First-principles data

tetragonal AsBaBeH (P4/nmm) by r2SCAN => nearest neighbours (Be–As) 2.38 Å, nearest neighbours (Ba–H) 2.60 Å
triclinic C₁₆H₁₆N₄O₄ (P1̄) by r2SCAN+rVV10 => nearest neighbours (H–N) 1.02 Å, nearest neighbours (C–H) 1.08 Å, nearest neighbours (C–O) 1.26 Å, nearest neighbours (C–N) 1.32 Å, nearest neighbours (C–C) 1.38 Å
trigonal CuScSe₂ (P3m1) by r2SCAN => nearest neighbours (Cu–Se) 2.39 Å, nearest neighbours (Sc–Se) 2.67 Å
orthorhombic barium ferrate (Pnma) by r2SCAN+U => nearest neighbours (Fe–O) 1.62 Å, nearest neighbours (Ba–O) 2.76 Å
tetragonal Al₄V₂Zr (I4/mmm) by r2SCAN => nearest neighbours (V–V) 2.59 Å, nearest neighbours (Al–Al) 2.60 Å, nearest neighbours (Zr–Al) 2.82 Å
tetragonal AuRuY₂ (P4/mmm) by r2SCAN => nearest neighbours (Y–Au) 3.02 Å, nearest neighbours (Y–Ru) 3.02 Å
Fe6Rh5Pd (Immm) by r2SCAN => nearest neighbours (Fe–Rh) 2.58 Å, nearest neighbours (Fe–Pd) 2.61 Å
monoclinic Br₄CrNa (C2/m) by r2SCAN+U+rVV10 => nearest neighbours (Cr–Br) 2.50 Å, nearest neighbours (Na–Br) 2.86 Å
HfPt6Zn5 (Cmmm) by r2SCAN => nearest neighbours (Pt–Zn) 2.65 Å, nearest neighbours (Hf–Pt) 2.74 Å
hexagonal GeLaLi (P6̄2m) by r2SCAN => nearest neighbours (Li–Ge) 2.82 Å, nearest neighbours (La–Ge) 3.11 Å
orthorhombic Mg₂ScSn₃ (Cmmm) by r2SCAN => nearest neighbours (Mg–Sn) 3.11 Å, nearest neighbours (Sc–Sn) 3.11 Å
Ti2AuAl2 (P4/mbm) by r2SCAN => nearest neighbours (Au–Al) 2.48 Å, nearest neighbours (Ti–Al) 2.73 Å
tetragonal AgAl₂Ti (P4/mmm) by r2SCAN => nearest neighbours (Ti–Al) 2.80 Å, nearest neighbours (Ag–Al) 2.82 Å
monoclinic Cl₅HgNi (C2/c) by r2SCAN+U+rVV10 => nearest neighbours (Ni–Cl) 2.21 Å, nearest neighbours (Hg–Cl) 2.51 Å
Rb2MoO4 (C2/m) by r2SCAN => nearest neighbours (Mo–O) 1.77 Å, nearest neighbours (Rb–O) 2.83 Å
rhombohedral NiRh₂Y₄ (R3̄m) by r2SCAN => nearest neighbours (Y–Rh) 2.92 Å, nearest neighbours (Y–Ni) 2.93 Å
trigonal InSr₂Zn₆ (P3̄m1) by r2SCAN => nearest neighbours (Zn–Zn) 2.57 Å, nearest neighbours (Zn–In) 2.91 Å, nearest neighbours (Sr–Zn) 3.25 Å
monoclinic ordered Rb₀.₄Na₀.₆H (C2/m) by r2SCAN => nearest neighbours (Na–H) 2.28 Å, nearest neighbours (Rb–H) 2.89 Å
tetragonal Cs₂I₅Ti (I4mm) by r2SCAN+U+rVV10 => nearest neighbours (Ti–I) 2.60 Å, nearest neighbours (Cs–I) 3.99 Å
orthorhombic Ba₈In₂Sr (Imm2) by r2SCAN => nearest neighbours (Ba–In) 3.63 Å, nearest neighbours (Ba–Sr) 3.89 Å
tetragonal GeMnTa₄ (P4/mcc) by r2SCAN => nearest neighbours (Ge–Ge) 2.55 Å, nearest neighbours (Mn–Mn) 2.55 Å, nearest neighbours (Ta–Mn) 2.60 Å
orthorhombic CeLa₂Pt₃Sn₃ (Amm2) by r2SCAN => nearest neighbours (Pt–Sn) 2.82 Å, nearest neighbours (Ce–Pt) 3.09 Å, nearest neighbours (La–Pt) 3.13 Å
Fe5O3F7 (C2) by r2SCAN+U => nearest neighbours (Fe–O) 1.83 Å, nearest neighbours (Fe–F) 1.97 Å
Zr4AuAlN2 (P-6m2) by r2SCAN => nearest neighbours (Zr–N) 2.26 Å, nearest neighbours (Zr–Au) 2.94 Å, nearest neighbours (Zr–Al) 2.98 Å